First-principles data

Compound, Symmetry, System, Method, Isotropic Eliashberg T_c [K], lab value
TiNb2, P21/m, spin-orbit: if heavy, isotropic Eliashberg theory in r2SCAN, 13.5, TiNb2 (Im-3m): superconducting temperature 9.3 K
tetragonal HfMo6Nb5, "P4/mmm, no. 123", -, isotropic Eliashberg theory in r2SCAN, 3.9, -
cubic Co3NiSi8, "Pm-3m, no. 221", -, isotropic Eliashberg theory in r2SCAN, 0.0, -
monoclinic B5C5Na4, "Cm, no. 8", -, isotropic Eliashberg theory in r2SCAN, 49.7, -